Computed values

| crystal | symmetry | case | theory | remark | result |
|---|---|---|---|---|---|
| BaPdSbO₆ | P312 | Hᵢ×, 27-atom supercell | DFT-PBEsol | - | density of states within about 0.4 eV of the Fermi energy 0.563 states/eV per atom |
| SrRhCoSi₂ | I4̄m2 | - | v2-sregTM | - | density of states within about 0.4 eV of the Fermi energy 0.423 states/eV per atom |
| cubic Laves phase NbCo₂ | - | Mg_Nb, 1 out of 8 | DFT-r2SCAN | - | density of states within about 0.4 eV of the Fermi energy 1.049 states/eV per atom; spin polarisation of the electronic states near the Fermi level -10.94 %; net spin magnetic moment per cell 26.09 Bohr magnetons; largest single-site spin moment (m_max) 1.688 Bohr magnetons |
| Co₂AlGe | P4/mmm | Si_Ge, 1 out of 8 | OFR2 | - | density of states within about 0.4 eV of the Fermi energy 0.518 states/eV per atom |
| Ag5ZnIn | P4/mmm | Si substituting for In, 1 in 4 | BEEF-vdW | - | density of states within about 0.4 eV of the Fermi energy 0.334 states/eV per atom |
| Ca₂CoNiN₂ | Pmmm | - | DFT-PBEsol | doubtful: the cells may be in different spin or electronic states, so their differences needn't come from the stated change | density of states within about 0.4 eV of the Fermi energy 0.601 states/eV per atom |
| SrIrSi | P2₁3 | - | DFT-HSE06 | - | density of states within about 0.4 eV of the Fermi energy 0.498 states/eV per atom |
| CaRhAl₅ | P4/mmm | La_Ca, 1 out of 4 | HSEsol | - | density of states within about 0.4 eV of the Fermi energy 0.259 states/eV per atom |
| Sc₂TiB₆ | P3̄1m | Zr_Sc, 1 out of 12 | r2SCAN+SOC | - | density of states within about 0.4 eV of the Fermi energy 0.247 states/eV per atom |
| Nb₄GaC₂P | P6̄m2 | Nbᵢ×, 32-atom supercell | DFT-PBEsol | - | density of states within about 0.4 eV of the Fermi energy 0.357 states/eV per atom |
| CaCo₂B₂N | I4/mmm | - | HSEsol | - | density of states within about 0.4 eV of the Fermi energy 0.235 states/eV per atom; spin polarisation of the electronic states near the Fermi level -17.16 %; largest single-site spin moment (m_max) 1.091 Bohr magnetons |
| NbCr | Pm3̄m | V_Nb×, 32-atom supercell | DFT-r2SCAN | - | density of states within about 0.4 eV of the Fermi energy 1.101 states/eV per atom |
| Pd₃Se | Cmcm | N_Se, 1 out of 8 | r2SCAN-L | - | density of states within about 0.4 eV of the Fermi energy 0.644 states/eV per atom |
| Sc₂ZrN₃ | P3̄m1 | - | DFT-PBEsol | - | density of states within about 0.4 eV of the Fermi energy 0.173 states/eV per atom |
| MnFe₃Co₄Ni₈ | Pmm2 | Al_Ni (site 6 of 8), dopant: Al, 12.5% | DFT (LDA) | - | density of states within about 0.4 eV of the Fermi energy 1.132 states/eV per atom; spin polarisation of the electronic states near the Fermi level -16.58 %; net spin magnetic moment per cell 19.35 Bohr magnetons; largest single-site spin moment (m_max) 2.912 Bohr magnetons |
| MoIrSi | Pnma | Mo_Ir×, 24-atom supercell | DFT (LDA) | - | density of states within about 0.4 eV of the Fermi energy 0.674 states/eV per atom |
| Pd2AgZn | P4/mmm | - | DFT-PBEsol | - | density of states within about 0.4 eV of the Fermi energy 0.260 states/eV per atom; Hill shear modulus 50.70 GPa; Hill-averaged Young's modulus 137.5 GPa; C11 213.5 GPa; C12 114.7 GPa; C13 149.1 GPa |
| Sc₂Rh₅P₂ | P4/mmm | Sc_P×, 36-atom supercell | DFT-HSE06 | - | density of states within about 0.4 eV of the Fermi energy 0.381 states/eV per atom |
| Zr3CoPtNiAl3 | P3 | neutral Al vacancy, 27-atom cell | DFT-HSE06 | doubtful: the average over energy may be far from the value at the Fermi level itself, and can even change the other way | density of states within about 0.4 eV of the Fermi energy 0.391 states/eV per atom |
| Sr2AgZn4Ga3 | C222 | Hg substituting for Ga (5-fold site), 1 in 9 | DFT-HSE06 | - | density of states within about 0.4 eV of the Fermi energy 0.349 states/eV per atom |
| thulium trihydride | P6₃/mmc | Sr_Tm, 1 out of 6 | DFT-r2SCAN | doubtful | density of states within about 0.4 eV of the Fermi energy 0.110 states/eV per atom |
| PtAl₄Si | P4/mmm | Pt_Al×, 24-atom supercell | HSE12s | - | density of states within about 0.4 eV of the Fermi energy 0.263 states/eV per atom |
| Sn₆Ge₅Si | P3m1 | V_Sn× (site 6 of 6), 36-atom supercell | HSEsol | - | density of states within about 0.4 eV of the Fermi energy 0.172 states/eV per atom |
| Hf₃ZrC₂Sn₂ | P3m1 | V_C× (next to 3 Hf and 3 Zr), 32-atom supercell | DFT-PBEsol | - | density of states within about 0.4 eV of the Fermi energy 0.430 states/eV per atom |